Task: estimate the r²SCAN+rVV10 result for KMnPuSe3 in Cmcm.
Answer: hole mass (along c) 3.1 m_e and hole mass (along a) 37 m_e

Task: estimate the DFT (r2SCAN) result for Mg2MoGa3 in Cmcm, No. 63.
Answer: colour CIELAB (L*) 74, colour CIELAB (a*) -2, colour CIELAB (b*) 1 and colour CIELAB (C*) 2

Task: estimate the DFT (r2SCAN) result for LuMo6S8 in R-3, No. 148.
Answer: mean Bader charge (Lu) 2.05 e, mean Bader charge (Mo) 0.98 e and mean Bader charge (S) -0.99 e

Q: What does DFT (r2SCAN) give for MnZnGe in I4/mmm, No. 139?
A: The nearest neighbours (Zn–Ge) is 2.50 Å and the nearest neighbours (Mn–Ge) is 2.59 Å.

Q: What does r²SCAN+rVV10 give for Y6Te3Se2S in C2/m, No. 12?
A: The permittivity at 633 nm (ε1) is -3.8 and the permittivity at 633 nm (ε2) is 10.

Q: What does r²SCAN+rVV10 give for Y8Si3Te4Se in R-3m?
A: The formation energy is -1.49 eV/atom.

Task: estimate the r²SCAN+U result for jarosite (KFe3(SO4)2(OH)6).
Answer: elastic constant (C11) 143 GPa, elastic constant (C12) 40.5 GPa, elastic constant (C13) 24.6 GPa, elastic constant (C33) 62.3 GPa, elastic constant (C44) 34.4 GPa and elastic constant (C14) 0.3 GPa

Task: estimate the r²SCAN+SOC result for HgCdZnF6 in P-31c, No. 163.
Answer: valence spin splitting 0.00 meV, valence spin splitting coefficient α 0.00 eV Å, conduction spin splitting 0.00 meV and conduction spin splitting coefficient α 0.00 eV Å